First-principles data

At the r2SCAN on HSE06 geometries level, an interstitial H atom paired with Hf-site Ta (Hᵢ–Ta_Hf) in ferroelectric orthorhombic HfO₂ (charge -3, spin 1/2, about C1 symmetry, nucleus: Hf with 8 O at 2.03 to 2.61 Å, 3.65 Å from the atom with the most spin) (remark: the electron may be partly the host's own) shows a site spin magnetisation (Voronoi-cell integration) of 0.005 electrons.

According to HSE06, Zr-site Hf paired with O-site F (HfZr–FO) in monoclinic O₂Zr [P2₁/c] (charge 0, spin 1/2, on the O site with 3 Zr at a mean 2.09 Å, about C1 symmetry, nucleus: Hf with 6 O at 2.04 to 2.24 Å and 1 F at 2.12 Å, part of the defect, 4.18 Å from the atom with the most spin) has a site spin magnetisation (Voronoi-cell integration) of 0.002 electrons and a d-orbital spin population in the atom's PAW sphere of 0.002 electrons.